Calculated properties

VCo (Pm-3m) by PBEsol+SOC -> near-Fermi-level density of states (DOS, window half-width ≈ 0.4 eV) 1.228 states/eV per atom, maximum site-projected spin moment 1.209 μB, max. abs. orbital moment on a single atom 0.040 μB
Pb2Ge7Si (Cm) by LDA+SOC -> near-Fermi-level density of states (DOS, window half-width ≈ 0.4 eV) 0.122 states/eV per atom
Ag3O2 (R-3m) by LDA -> near-Fermi-level density of states (DOS, window half-width ≈ 0.4 eV) 0.519 states/eV per atom
Cu2V (Cmcm), same cell size and shape as VAu2 by r2SCAN -> near-Fermi-level density of states (DOS, window half-width ≈ 0.4 eV) 0.754 states/eV per atom, ω_max(Γ) of the simulation cell 156.8 cm^-1, maximum site-projected spin moment 2.587 μB